{"compound": "V4MnSi3", "space_group": "I4/mcm", "method": "r²SCAN", "size of the Mn NMR quadrupolar coupling CQ [MHz]": 35.8, "highest zero-field quadrupole resonance frequency of the Mn nuclei [MHz]": 9.90}